Calculated properties

[rev-vdW-DF2] Sn2SeTe (#31), at the lattice parameters of Ge2SeTe: DOS within ~0.2 eV of E_F = 0.072 states/eV per atom
[mBEEF] CoNi2InSb (#156): DOS within ~0.2 eV of E_F = 0.693 states/eV per atom
[PBEsol] Ti5In3 (Cmmm), on the lattice of Ti5Mg3: DOS within ~0.2 eV of E_F = 1.150 states/eV per atom, Voigt–Reuss–Hill shear modulus = 53.55 GPa, E_VRH = 138.6 GPa, Poisson's ratio ν_H in the Hill approximation = 0.294, longitudinal sound velocity v_l (polycrystalline) = 5.218 km s⁻¹, transverse elastic wave velocity in the polycrystal = 2.817 km s⁻¹
[BEEF-vdW] Ti2ZnN (P63/mmc): DOS within ~0.2 eV of E_F = 0.566 states/eV per atom
[HSE06] Nb2MoGe2 (P4/mbm): DOS within ~0.2 eV of E_F = 0.458 states/eV per atom, Voigt–Reuss–Hill shear modulus = 112.2 GPa, E_VRH = 285.3 GPa, elastic modulus C11 = 352.3 GPa, elastic modulus C12 = 154.1 GPa, elastic modulus C13 = 144.8 GPa
[mBEEF] hexagonal close-packed Ta: DOS within ~0.2 eV of E_F = 1.190 states/eV per atom, ⟨v_F⟩ = 5.373 10⁵ m/s
[r2SCAN] AlGa3AsSb3 (P3m1), +1% biaxial strain in the (0001) plane: DOS within ~0.2 eV of E_F = 0.029 states/eV per atom, E(ε) − E(0) = 2.169 meV atom⁻¹, average of the two in-plane principal stresses (tension taken as positive) = 1.290 GPa
[r2SCAN+SOC] Ag3Pd3InSb (#44), +2.4% biaxial (010) strain at constant perpendicular cell length: DOS within ~0.2 eV of E_F = 0.369 states/eV per atom
[r2SCAN] Sr2PtCoSi2 (#115), +0.8% biaxial strain parallel to (001): DOS within ~0.2 eV of E_F = 0.526 states/eV per atom, E(ε) − E(0) = 1.216 meV atom⁻¹, average of the two in-plane principal stresses (tension taken as positive) = 0.751 GPa
[rMS-RPBEl] Ag2Sb2SeS5 (#8), 1.5 GPa: DOS within ~0.2 eV of E_F = 0.485 states/eV per atom
[SOGGA] LaNiO3 (#74), -1.5% biaxial strain parallel to (001): DOS within ~0.2 eV of E_F = 0.336 states/eV per atom, E(ε) − E(0) = 4.573 meV atom⁻¹, average of the two in-plane principal stresses (tension taken as positive) = -4.519 GPa
[BLYP] W2Si3Ge (#38), uniaxial strain ∥ [100]: +2.4%: DOS within ~0.2 eV of E_F = 0.106 states/eV per atom
[r2SCAN+SOC] Zr2BAs (Cmcm): DOS within ~0.2 eV of E_F = 0.360 states/eV per atom
[HSE06] InScBi (P4/nmm): DOS within ~0.2 eV of E_F = 0.609 states/eV per atom
[LAK] KYNb2O6 (#121): DOS within ~0.2 eV of E_F = 0.411 states/eV per atom
[HSE06] Sc2Ni3 (Cmce): DOS within ~0.2 eV of E_F = 0.450 states/eV per atom, Voigt–Reuss–Hill shear modulus = 32.39 GPa, E_VRH = 89.46 GPa, Poisson's ratio ν_H in the Hill approximation = 0.381, longitudinal sound velocity v_l (polycrystalline) = 5.343 km s⁻¹, transverse elastic wave velocity in the polycrystal = 2.344 km s⁻¹